{"formula": "otherwise H-passivated Si(001)-2×1 surface", "case": "reaction Ge2H5* → GeH* + GeH4(g) (elimination from an adsorbed fragment; the group's GeH3 leaves with one of its own H atoms) at the two atoms of one dimer (Si-Ge2H5 and Si-H), in-plane supercell area 2.36 nm²", "xc": "rev-vdW-DF2//r2SCAN+rVV10", "remark": "not checked against measurements", "reaction energy to the separated products [eV]": 1.46, "reaction energy to the adsorbed products, before desorption [eV]": 1.24, "desorption energy of the volatile product [eV]": 0.22}
{"formula": "Zr2Al2O7 (amorphous)", "case": "reaction Zr-O + H2O → Zr-OH + H-O of one molecule with one Zr-O bond, on average for 3 bonds taken as representative", "xc": "r2SCAN+rVV10", "remark": "this method missed its lab check on reaction energies; a learned potential made the glass; the search is unsure in glasses with a metal; many such bonds gave no path; at some sites the attacked bond doesn't fully break", "energy of reaction from the separated gas molecule and glass, negative when energetically favored [eV]": 1.44}
{"formula": "the reaction CCCHCHCCHO* → CCCHCHCCO* + H* on Mo(111)", "xc": "rev-vdW-DF2", "remark": "not checked against measurements", "surface reaction energy ΔE, each adsorbate in its own cell [eV]": -0.57}
{"formula": "SiH3SiH2* → SiH3* + SiH2* on Si-terminated tetragonal WSi2(112)", "xc": "RPBE//rev-vdW-DF2", "remark": "not checked against measurements", "surface reaction energy ΔE, each adsorbate in its own cell [eV]": -0.44}
{"formula": "decomposition of adsorbed CH3N(CH2)CH2CHN(CH2)CH3 to adsorbed CH3NCH2CHN(CH2)CH3 and adsorbed CH2 on Co/Si-terminated CoSi(100)", "xc": "rev-vdW-DF2", "remark": "not checked against measurements", "surface reaction energy ΔE, each adsorbate in its own cell [eV]": -0.17}
{"formula": "reaction O2* → 2 O* on Ru/Si-terminated CsCl-type RuSi(110)", "xc": "optB88-vdW//rev-vdW-DF2", "remark": "not checked against measurements", "surface reaction energy ΔE, each adsorbate in its own cell [eV]": -3.77}
{"formula": "splitting of chemisorbed SiHCl3 into adsorbed SiCl3 and a hydrogen adatom on Si-terminated CoSi2(111)", "xc": "r2SCAN+rVV10//rev-vdW-DF2", "remark": "not checked against measurements", "surface reaction energy ΔE, each adsorbate in its own cell [eV]": -1.23}
{"formula": "the reaction Ru(tmm)(CO)3* + O* → Ru(tmm)(CO)2* + CO2* on Ru(0001)", "case": "tmm: trimethylenemethane", "xc": "rev-vdW-DF2", "remark": "this method puts whole depositions too far uphill", "surface reaction energy ΔE, each adsorbate in its own cell [eV]": 0.60}
{"formula": "the reaction Ti(NH3)I2* → TiI2* + NH3* on N/Ti-terminated TiN(100)", "xc": "optB88-vdW//rev-vdW-DF2", "remark": "this method puts whole depositions too far uphill", "surface reaction energy ΔE, each adsorbate in its own cell [eV]": 0.05}
{"formula": "decomposition of adsorbed Al(CH3CH(CH2)CH3)3F to adsorbed Al(CH3CH(CH2)CH3)3 and adsorbed F on IrAl(110) terminated by both Al and Ir", "xc": "rev-vdW-DF2", "remark": "this method puts whole depositions too far uphill; a bond is so stretched that an adsorbate may be little more than its pieces", "surface reaction energy ΔE, each adsorbate in its own cell [eV]": 0.71}
{"formula": "reaction Ir(CH3NC(CH2)NCH3)* → Ir* + CH3NC(CH2)NCH3* on Si-terminated IrSi(011) (axes b < a < c)", "xc": "RPBE//rev-vdW-DF2", "remark": "this method puts whole depositions too far uphill", "surface reaction energy ΔE, each adsorbate in its own cell [eV]": 0.78}
{"formula": "surface reaction SiH2CH3(a) → SiHCH3(a) + H(a) on the Si termination of hexagonal MoSi2(10-11)", "xc": "optB88-vdW//rev-vdW-DF2", "remark": "not checked against measurements", "surface reaction energy ΔE, each adsorbate in its own cell [eV]": -0.36}
{"formula": "amorphous HfO2 with 6.7 OH per nm²", "case": "reaction Hf(NMe2)4 → HfC8H24N4(H)* (in which the surface's O-H bond parts, with what it took from the surface in brackets; Hf(NMe2)4 = tetrakis(dimethylamido)hafnium) at a full inhibitor layer of 3-hexyne (bound by hexyne + H* → C6H11*; 2.5 per nm²), 1.19 nm² cell", "xc": "ωB97M-V//r2SCAN+rVV10", "remark": "not checked against measurements; a product has no bond to the surface, and might desorb; one patch of a glass that a learned potential made", "reaction energy with the products still adsorbed, referenced to the separated reactants [eV]": -0.48}
{"formula": "the reaction MoOBr2* → MoBr2* + O* on Si-terminated Mo3Si(110)", "xc": "r2SCAN+rVV10//rev-vdW-DF2", "remark": "this method puts whole depositions too far uphill", "surface reaction energy ΔE, each adsorbate in its own cell [eV]": 0.18}
{"formula": "the reaction C2H5* → CH3CH* + H* on Al/Rh-terminated RhAl(110)", "xc": "optB88-vdW//rev-vdW-DF2", "remark": "not checked against measurements", "surface reaction energy ΔE, each adsorbate in its own cell [eV]": 0.22}
{"formula": "dissociation of adsorbed CH3O into adsorbed CH3 and O on W(110)", "xc": "rev-vdW-DF2", "remark": "not checked against measurements", "surface reaction energy ΔE, each adsorbate in its own cell [eV]": -1.65}
{"formula": "a-Si3N4 surface bearing 4.3 NH2 groups and 4.3 NH groups per nm²", "case": "reaction N-H* + MoCp2H2 → N-MoH2(C5H5)* + CpH (MoCp2H2 = bis(cyclopentadienyl)dihydridomolybdenum), in-plane cell area 1.16 nm²", "xc": "ωB97M-V//r2SCAN+rVV10", "remark": "not checked against measurements; its edge-sharing tetrahedra may be unusually reactive; one patch of a glass that a learned potential made; the slab has a lower form", "reaction energy with the products still adsorbed, referenced to the separated reactants [eV]": 0.79, "overall energy change of reaction from isolated reactants to isolated products [eV]": 1.82, "overall reaction energy, separated reactants to separated products (annealed surface) [eV]": 1.31, "ΔE_des (gaseous product) [eV]": 1.03}
{"formula": "amorphous Al2O3 with 7.2 OH per nm²", "case": "reaction MoO2Br2 → MoO2Br* + Br* at a full inhibitor layer of acetylacetone (enol) (bound by Hacac + OH* → C5H7O2* + H2O; 3.6 per nm²), less one molecule per cell,, 1.11 nm² cell", "xc": "r2SCAN+rVV10", "remark": "not checked against measurements; a product has no bond to the surface, and might desorb; one patch of a glass that a learned potential made; the slab has a lower form", "reaction energy with the products still adsorbed, referenced to the separated reactants [eV]": -1.18}
{"formula": "splitting of chemisorbed AlBr2 into adsorbed AlBr and a bromine adatom on Al-terminated Al3Ta(110)", "xc": "r2SCAN+rVV10//rev-vdW-DF2", "remark": "this method puts whole depositions too far uphill; the surface itself rearranges", "surface reaction energy ΔE, each adsorbate in its own cell [eV]": 0.61}
{"formula": "CHNH2* ⟶ CNH2* + H* at the Si-terminated (011) facet of PtSi (lattice constants b < a < c)", "xc": "RPBE//rev-vdW-DF2", "remark": "not checked against measurements; the surface itself rearranges", "surface reaction energy ΔE, each adsorbate in its own cell [eV]": 0.39}
{"formula": "reaction COOH* → CO* + OH* on Ni-terminated δ-Ni2Si(100) (axes b < a < c)", "xc": "rev-vdW-DF2", "remark": "not checked against measurements", "surface reaction energy ΔE, each adsorbate in its own cell [eV]": -0.98}
{"formula": "Si3H8* + Br* -> SiH3SiH2SiH2* + HBr* step on the Si-terminated C54-TiSi2(111) slab", "xc": "optB88-vdW//rev-vdW-DF2", "remark": "not checked against measurements", "surface reaction energy ΔE, each adsorbate in its own cell [eV]": 0.83}
{"formula": "Cl–Si bond scission of SiCl* to Cl* + Si* over Rh(111)", "xc": "rev-vdW-DF2", "remark": "not checked against measurements", "surface reaction energy ΔE, each adsorbate in its own cell [eV]": 0.05}
{"formula": "elementary step Si2Cl6_ad → 2 SiCl3_ad on Si-terminated TaSi2(10-12)", "xc": "r2SCAN+rVV10//rev-vdW-DF2", "remark": "not checked against measurements", "surface reaction energy ΔE, each adsorbate in its own cell [eV]": -1.26}